Simulation summary

Nb₃Au₂ in No. 139, biaxially strained by +2.4% in the (001) plane, cell otherwise fixed / DFT (PBEsol) / lowest optical-branch frequency at the BZ center (negative for an imaginary mode) 87.98 cm^-1
KMg₄PAs₂ in No. 123 / r2SCAN meta-GGA / lowest optical-branch frequency at the BZ center (negative for an imaginary mode) 44.35 cm^-1 / orientation-averaged phonon thermal conductivity at 300 K 1.948 W/m-K / in-plane (⊥ c) lattice thermal conductivity at 300 K 2.658 W/m-K / lattice contribution to the c-axis thermal conductivity at 300 K 0.527 W/m-K / average lattice thermal conductivity of the isotopically pure crystal at 300 K 1.997 W/m-K
NiAlGe in No. 216, at a pressure of 8 GPa / r2SCAN meta-GGA / lowest optical-branch frequency at the BZ center (negative for an imaginary mode) 236.3 cm^-1
TiSiO₄ in No. 30 / r2SCAN meta-GGA / lowest optical-branch frequency at the BZ center (negative for an imaginary mode) 177.8 cm^-1 / mean clamped-ion dielectric constant 5.153 / n_avg (long-wavelength limit, mean over directions) 2.270
Pd₈Te in No. 139, +2% strain applied along the [001] axis / PET-OMat-S (machine-learned potential) / lowest optical-branch frequency at the BZ center (negative for an imaginary mode) 52.55 cm^-1
Cd₂Ag₃ in No. 71, -4.5% strain applied along the [001] axis / DFT (PBEsol) / lowest optical-branch frequency at the BZ center (negative for an imaginary mode) 43.38 cm^-1
La₂ZnGa in No. 123 / DFT (PBEsol) / lowest optical-branch frequency at the BZ center (negative for an imaginary mode) 78.15 cm^-1
CoNi5 in P4/mmm, -0.8% uniaxial strain along [110] / DFT (PBEsol) / lowest optical-branch frequency at the BZ center (negative for an imaginary mode) 113.2 cm^-1
open-framework Si (Si24) in No. 63, +1.6% strain applied along the [010] axis / DFT-LDA / lowest optical-branch frequency at the BZ center (negative for an imaginary mode) 55.36 cm^-1
BaCoPtP₂ in No. 119, fixed BaCoNiP₂ cell / SevenNet-l3i5 (machine-learned potential) / lowest optical-branch frequency at the BZ center (negative for an imaginary mode) 59.62 cm^-1
AuMg₃Zn₂ in No. 38 / PET-OMat-S (machine-learned potential) / lowest optical-branch frequency at the BZ center (negative for an imaginary mode) 63.09 cm^-1
PtN₂O₂ in No. 166, at a pressure of 3 GPa / SevenNet-l3i5+D3(BJ) (machine-learned potential) / lowest optical-branch frequency at the BZ center (negative for an imaginary mode) -113.9 cm^-1